Calculated properties

Formula  System  Theory  Remark  Result
α-cristobalite SiO2(101) with 4.9 single silanols per nm²  those unreacted O-H bonds that were held in place (4 per cell) around the step O-H* + HfCp(NMe2)3 → O-Hf(C5H5)(NMe2)2* + HNMe2, 1.6 nm² cell  finite-field PBEsol  not checked against measurements; each bond is taken as a local mode  summed infrared intensity of their stretches (before the step, field normal to the surface) 24 km/mol
(001) face of silicon (2×1 structure, rest of the surface covered with H)  those unreacted Si-H bonds that were held in place (14 per cell) around the step GeH3* → GeH* + H2(g) (at the two atoms of one dimer (Ge-GeH3 and Ge-H)), A_cell = 2.4 nm²  finite-field PBEsol  not checked against measurements; each bond is taken as a local mode  summed infrared intensity of their stretches (before the step, field normal to the surface) 165 km/mol
hydroxylated α-Al₂O₃(0001) with a bridging OH density of 15.3 nm⁻²  those unreacted O-H bonds that were held in place (14 per cell) around the step O-H* + MoF6 → O-MoF5* + HF, A_cell = 1.4 nm²  finite-field PBEsol  not checked against measurements; the product may have lower forms; each bond is taken as a local mode  summed infrared intensity of their stretches (after the step, field normal to the surface) 88 km/mol
amorphous InGaZnO4 with 6.9 OH per nm²  those unreacted O-H bonds that were held in place (6 per cell) around the step O-WF5* + H2O → O-WF4(OH)* + HF (earlier: WF6 binds at O-H and loses F as HF), 1.2 nm² cell  finite-field PBEsol  not checked against measurements; one small patch, and a learned potential made the glass; each bond is taken as a local mode  summed infrared intensity of their stretches (before the step, field normal to the surface) 175 km/mol
otherwise H-covered Ge(110)  those unreacted Ge-H bonds that were held in place (9 per cell) around the step GeH4(g) → GeH3* + H* (at two bonded surface atoms (bare Ge and bare Ge)), 1.4 nm² cell  finite-field PBEsol  not checked against measurements; the product may have lower forms; each bond is taken as a local mode  summed infrared intensity of their stretches (after the step, field normal to the surface) 113 km/mol
hydroxylated monoclinic HfO2(-111), with 2.3 terminal OH and 2.3 bridging OH per nm²  those unreacted O-H bonds that were held in place (3 per cell) around the step O-H* + Si2Cl6 → O-Si(SiCl3)Cl2* + HCl (SiCl3 = trichlorosilyl), 1.3 nm² cell  finite-field PBEsol  not checked against measurements; the product may have lower forms; each bond is taken as a local mode  summed infrared intensity of their stretches (after the step, field normal to the surface) 48 km/mol